Simulation summary

KNaPdS₂ (space group Cmc2₁), (010) surface, 22.0 Å film
functional: HSE06
calculated minimum direct energy gap: 1.757 eV

Ca₂GeS₄ (space group Fddd), (010) surface, 12.1 Å film
functional: HISS+SOC
calculated minimum direct energy gap: 3.784 eV

Mg3Se2Te (space group Cc), (010) surface, 13.0 Å film
functional: LDA
calculated minimum direct energy gap: 2.487 eV

gamma-InSe (space group R3m), sheet, 1 layer
functional: HSE06@PBE
calculated minimum direct energy gap: 2.364 eV
experiment: bulk InSe (rhombohedral, R3m): smallest direct gap 1.35 eV

FrNa2SbS4 (space group I-42m), (100) surface, 3.7 Å film
functional: HISS
calculated minimum direct energy gap: 3.674 eV

Al₂BaO₈Ti₂ (space group P-3), (10-11) surface, 4.1 Å film
functional: HSEsol+SOC
calculated minimum direct energy gap: 5.575 eV

NbO₂ (space group P2₁/c), (001) surface, 10.1 Å film
functional: r2SCAN
calculated minimum direct energy gap: 0.782 eV

Cd3S2Te (space group Fdd2), (010) surface, 6.4 Å film
functional: LDA
calculated minimum direct energy gap: 1.633 eV

Cd₃STe₂ (space group P3m1), (11-20) surface, 8.9 Å film
functional: HSE06
calculated minimum direct energy gap: 2.200 eV

CaCuSb (space group P63/mmc), (11-20) surface, 8.8 Å film
functional: HSE03+SOC
calculated minimum direct energy gap: 1.277 eV

half-Heusler RhSbTi, (110) surface, 4.3 Å film
functional: HSE06
calculated minimum direct energy gap: 1.063 eV

Br₃CdIn (space group Pnma), (010) surface, 8.1 Å film
functional: HISS
calculated minimum direct energy gap: 4.137 eV

AsInSeZn (space group R3m)
functional: HSE06
calculated minimum direct energy gap: 0.947 eV
harmonic average of the effective mass of holes over crystal directions: 0.163 m_0

Rb2PdF3Cl (space group Amm2)
functional: HSE06
calculated minimum direct energy gap: 3.799 eV

BN₂Sc (space group P3m1)
functional: vdW-DF-cx
calculated minimum direct energy gap: 2.137 eV

CsRbSe₄Y₂ (space group P-6m2)
functional: revTPSS
calculated minimum direct energy gap: 2.775 eV

Ca2CdAsSb (space group Cmc21)
functional: TASK
calculated minimum direct energy gap: 1.658 eV

CaHSbZn (space group R3m)
functional: PBEsol
remark: doubtful: the gap is so narrow that the bands may be crossed or inverted
calculated minimum direct energy gap: 1.145 eV

Cd₂Mg₂S₃Se (space group Cm)
functional: HSE06
calculated minimum direct energy gap: 2.780 eV

Ga₂O₃ (space group Pbcn), (010) surface, 5.0 Å film
functional: HSE06
calculated minimum direct energy gap: 2.917 eV
experiment: bulk Ga2O3 (β, monoclinic, C2/m): smallest direct gap 4.76 eV

HgSeTe₄Zn₄ (space group R3m), (11-20) surface, 4.3 Å film
functional: HISS
calculated minimum direct energy gap: 3.178 eV

RbSb₂Se₄ (space group P-1)
functional: HSE06
calculated minimum direct energy gap: 2.259 eV

PbSSnTe (space group Cm), (010) surface, 6.4 Å film
functional: HSE06
calculated minimum direct energy gap: 1.028 eV

Mg₂O₃Sr (space group Immm)
functional: r2SCAN+D3(BJ)-ATM
calculated minimum direct energy gap: 4.145 eV